Calculated properties

SrMg2Bi2 in P-3m1, Li on Sr's site by DFT-HSE06 -> acceptor ionization energy (0/-1) 0.02 eV, charge-state transition level (0/-1) under the CBM 1.10 eV